First-principles data

- 4H-SiC, H–Si defect pair (H$_\text{i}$–Si$_\text{C}$), 4H polytype, charge 0, spin 1/2, on the hexagonal site of C, about Cs symmetry, nucleus: H with 2 Si at 1.66 to 1.84 Å, part of the defect and with the most spin: HSE06 (remark: this charge is never the stable one) isotropic ¹H hyperfine coupling a 495 MHz, axial ¹H hyperfine coupling b (A∥ = a + 2b) 2.89 MHz, net spin on the atom (in its Voronoi cell) 0.256 electrons, net s spin on the atom (in its PAW sphere) 0.127 electrons, net p spin on the atom (in its PAW sphere) 0.001 electrons
- Ge (Fd-3m) with Bi on 0.781% of the Ge sites (3.4×10²⁰ cm⁻³), periodic array of neutral dopants, at the undoped r2SCAN lattice, no spin-orbit coupling, conduction band edge taken at L: LAK on r2SCAN geometries (remark: not checked against measurements; the sampled k-points may miss some valleys) Fermi level above the conduction band edge 0.255 eV